LaCu3Pt2 (#191) by PBE → density of states within about 0.4 eV of the Fermi level 0.343 states/eV per atom
HfNF (Pmn21) by GLLB-SC → hole mass (harmonic mean over directions) 1.153 m_e